{"compound": "α-Al2O3", "system": "Fe dopant on an Al site (Fe_Al), charge +1, spin 1, about C1 symmetry, nucleus: O with 1 Fe at 1.87 Å and 3 Al at 1.88 to 2.03 Å, 1.87 Å from the atom with the most spin, the lower in isotropic coupling's size of 2 such", "method": "PBEsol on HSE06 geometries", "¹⁷O hyperfine coupling (A_xx + A_yy + A_zz)/3 [MHz]": -0.93, "¹⁷O anisotropic hfi parameter (A∥ − a)/2 [MHz]": 4.05, "e²qQ/h for ¹⁷O [MHz]": -4.35, "Voronoi atomic spin population ρ [electrons]": 0.046}
{"compound": "the aqueous reaction CH3COOH + Al(OH)2(OAl(OH)2(H2O))(H2O) → Al(OH)2(OC(O)(CH3))(H2O) + Al(OH)3(H2O)", "system": "undissociated molecules at 1 mol/L in pure water, no explicit solvent", "method": "DLPNO-CCSD(T)/CBS//B3LYP-D4 plus ωB97M-V/SMD solvation", "remark": "checked against only a few measurements", "Gibbs free energy change for the reaction at 25 °C [kJ/mol]": 27.0}
{"compound": "single Sb atom on free-standing ML 1H-WS2 with one empty S column", "method": "r2SCAN+rVV10", "remark": "this method missed its lab check", "transition-state energy for penetration relative to the free atom [eV]": 1.72, "ΔE_TS for passing through the sheet (ref. bulk Sb) [eV]": 4.51, "relative energy of the pass-through transition state (zero: adatom on pristine sheet) [eV]": 1.96}
{"compound": "Ru(0001)-(2×2)-O surface (0.25 ML, hcp sites)", "system": "reaction H2 → H* + H* (dissociative adsorption), surface supercell of 1.01 nm²", "method": "r2SCAN+rVV10", "zero-point vibrational energy (ZPVE) correction to the barrier height, measured from the adsorbed state [eV]": -0.08, "zero-point correction to E_TS, with the separated reactants as the zero of energy [eV]": 0.03, "ΔZPE_ads before reaction [eV]": 0.11, "zero-point vibrational contribution to the energy of reaction, with the separated reactants as the zero of energy and the product as the final state [eV]": 0.07}
{"compound": "tetragonal Al3Ti", "space_group": "#139", "system": "vacancy-mediated Al self-diffusion jump, Al(2b) → Al(4d) jump, d = 2.87 Å, fractional displacement (0, -0.5, -0.25), D0_22 structure", "method": "PBEsol", "remark": "not checked against measurements", "energy barrier E_b [eV]": 0.93, "saddle-point energy relative to the final state of the forward jump [eV]": 1.18}
{"compound": "a 4-atom Pd cluster on bare TiN(100)", "system": "lowest heaped or upright form", "method": "r2SCAN+rVV10", "min. d(Pd–Pd), intracluster [angstrom]": 2.58, "shortest bond length to surface N [angstrom]": 2.02, "Bader net charge on the supported cluster (positive = electron-deficient) [e]": -0.91, "Σm_Hirshfeld over the cluster atoms (spin only) [μB]": 0.0, "adhesion energy relative to the free cluster frozen in its supported geometry (positive = bound) [eV]": 6.87}
{"compound": "ionizing collision of an electron with a free CrO2Cl2 molecule producing CrO2Cl + Cl⁺ + 2e", "method": "PBE0-D3(BJ)//ωB97X-D3(BJ)", "remark": "not checked against measurements; the double hybrid and the other functionals disagree", "thermochemical reaction threshold ΔE(0 K) [eV]": 15.89}
{"compound": "Mg-doped rutile TiO2 with 1 Mg replacing Ti and 2 interstitial H per 16 formula units", "system": "space group P-1, lowest-energy configuration sampled, fully relaxed at zero pressure", "method": "r2SCAN+rVV10", "remark": "not checked against measurements; the rutile cell can't hold a distortion that may lower it", "VBM O fraction": 0.97, "fraction of Ti character at the bottom of the conduction band": 0.95, "fraction of O character at the bottom of the conduction band": 0.05}